| formula | symmetry | method | result | experiment |
|---|---|---|---|---|
| CsRe3O6F10 | P-1, No. 2 | r2SCAN | density ρ 4.83 g/cm³; formation energy with respect to competing phases -13 meV/atom; cohesive energy Ec 4.75 eV atom⁻¹ | - |
| irarsite (IrAsS) | P213, No. 198 | r2SCAN | density ρ 10.13 g/cm³; formation energy with respect to competing phases 6 meV/atom; cohesive energy Ec 5.00 eV atom⁻¹ | IrAsS (pyrite type, Pa-3): density = 10.23 g/cm³ (298 K, X-ray density) |
| Dy4MgS7 | C2/m | r2SCAN+rVV10 | density ρ 5.65 g/cm³; formation energy with respect to competing phases 38 meV/atom | - |
| Sn(SO4)2 | C2/c, No. 15 | r2SCAN+rVV10 | density ρ 3.49 g/cm³; formation energy with respect to competing phases 94 meV/atom; cohesive energy Ec 4.36 eV atom⁻¹ | - |
| CdIn2SnP4 | I-42m, No. 121 | r2SCAN+rVV10 | density ρ 4.79 g/cm³; formation energy with respect to competing phases 0 meV/atom; cohesive energy Ec 3.29 eV atom⁻¹ | - |
| Ti3C2S | P63/mmc, No. 194 | r2SCAN+rVV10 | density ρ 4.76 g/cm³; formation energy with respect to competing phases -1 meV/atom; cohesive energy Ec 6.86 eV atom⁻¹; N(EF) 0.21 per eV per atom | - |
| KBa2LaF8 | I4/mmm, No. 139 | r2SCAN | density ρ 4.51 g/cm³; formation energy with respect to competing phases 10 meV/atom; cohesive energy Ec 5.40 eV atom⁻¹ | - |
| CuHgMn2O6 | C2/m, No. 12 | r2SCAN+U | density ρ 5.46 g/cm³; formation energy with respect to competing phases 31 meV/atom | - |
| Ca2Au10Bi3 | R3m | r2SCAN+rVV10 | density ρ 14.13 g/cm³; formation energy with respect to competing phases 10 meV/atom; cohesive energy Ec 3.68 eV atom⁻¹; N(EF) 0.32 per eV per atom | - |
| Sc2Zr3Ge4 | Pnma, No. 62 | r2SCAN | density ρ 6.09 g/cm³; formation energy with respect to competing phases 30 meV/atom; cohesive energy Ec 5.41 eV atom⁻¹; N(EF) 0.55 per eV per atom | - |
| Nd2C2S | C2/c, No. 15 | HSE06 | density ρ 5.94 g/cm³; formation energy with respect to competing phases 10 meV/atom | - |
| MgRhIn4 | I4/mcm, No. 140 | r2SCAN | density ρ 7.50 g/cm³; formation energy with respect to competing phases 10 meV/atom; cohesive energy Ec 3.09 eV atom⁻¹; N(EF) 0.43 per eV per atom | - |
| Hf2N | Pnnm, No. 58 | r2SCAN+rVV10 | density ρ 13.51 g/cm³; cohesive energy Ec 7.47 eV atom⁻¹; N(EF) 0.372 per eV per atom | - |
| LaCrO4 | P21/c, No. 14 | r2SCAN+U | density ρ 5.14 g/cm³; formation energy with respect to competing phases -1 meV/atom | - |
| Hf2AsTe2 | R-3m, No. 166 | r2SCAN | density ρ 8.52 g/cm³; formation energy with respect to competing phases -3 meV/atom; cohesive energy Ec 5.09 eV atom⁻¹; N(EF) 0.29 per eV per atom | - |
| Sn2O3 | R-3 | optB86b-vdW | density ρ 5.53 g/cm³; formation energy with respect to competing phases 49 meV/atom | - |
| BiScO3 | R3c, No. 161 | r2SCAN | density ρ 7.27 g/cm³; formation energy with respect to competing phases 27 meV/atom; cohesive energy Ec 5.51 eV atom⁻¹ | - |
| CuMgVO4 | Cmcm | r2SCAN | density ρ 4.39 g/cm³; formation energy with respect to competing phases 19 meV/atom; cohesive energy Ec 5.37 eV atom⁻¹ | - |
| Li2Sr2Si5O13 | P-1, No. 2 | r2SCAN | density ρ 3.12 g/cm³; formation energy with respect to competing phases 24 meV/atom; cohesive energy Ec 6.08 eV atom⁻¹ | - |
| Cu2HgSiSe3S | Cm, No. 8 | r2SCAN | density ρ 5.99 g/cm³; formation energy with respect to competing phases 11 meV/atom; cohesive energy Ec 3.32 eV atom⁻¹ | - |
| YTiP | I4/mmm | r2SCAN | density ρ 4.88 g/cm³; formation energy with respect to competing phases 51 meV/atom; cohesive energy Ec 5.27 eV atom⁻¹; N(EF) 0.70 per eV per atom | - |
| CsHgTl4 | Pmma, No. 51 | r2SCAN | density ρ 9.06 g/cm³; formation energy with respect to competing phases 29 meV/atom; cohesive energy Ec 1.68 eV atom⁻¹; N(EF) 0.48 per eV per atom | - |
| Pt2Ge3 | Pnma, No. 62 | r2SCAN | density ρ 11.48 g/cm³; formation energy with respect to competing phases -26 meV/atom; cohesive energy Ec 5.01 eV atom⁻¹; N(EF) 0.21 per eV per atom | - |
| InSbS4 | P2/m | vdW-DF3-opt2 | density ρ 4.46 g/cm³; formation energy with respect to competing phases 95 meV/atom | - |
| D03 FeCo3 | - | r2SCAN | density ρ 8.64 g/cm³; formation energy with respect to competing phases 29 meV/atom; cohesive energy Ec 4.79 eV atom⁻¹; N(EF) 0.89 per eV per atom | - |
| Nb5Se8 | C2/m, No. 12 | r2SCAN+rVV10 | density ρ 6.73 g/cm³; formation energy with respect to competing phases 36 meV/atom; cohesive energy Ec 5.28 eV atom⁻¹; N(EF) 0.28 per eV per atom | - |
| Sr5Mo2N7 | P-1 | r2SCAN | density ρ 4.84 g/cm³; formation energy with respect to competing phases -12 meV/atom; cohesive energy Ec 4.95 eV atom⁻¹ | - |
| HfTi4Bi4 | I4/m, No. 87 | r2SCAN | density ρ 9.14 g/cm³; formation energy with respect to competing phases 4 meV/atom; cohesive energy Ec 4.06 eV atom⁻¹; N(EF) 0.53 per eV per atom | - |
| Sr3Ge4O12 | Im-3m, No. 229 | r2SCAN | density ρ 5.72 g/cm³; formation energy with respect to competing phases 239 meV/atom; cohesive energy Ec 4.94 eV atom⁻¹; N(EF) 0.34 per eV per atom | - |
| GeSiS3 | P21/c, No. 14 | r2SCAN | density ρ 2.65 g/cm³; formation energy with respect to competing phases 32 meV/atom; cohesive energy Ec 4.03 eV atom⁻¹ | - |
| ZnMnGa4Se8 | P-4, No. 81 | r2SCAN+rVV10 | density ρ 5.06 g/cm³; formation energy with respect to competing phases 1 meV/atom; cohesive energy Ec 3.54 eV atom⁻¹ | - |
| In5Se8 | F-43m, No. 216 | r2SCAN+rVV10 | density ρ 5.77 g/cm³; formation energy with respect to competing phases 62 meV/atom; cohesive energy Ec 3.27 eV atom⁻¹; N(EF) 0.80 per eV per atom | - |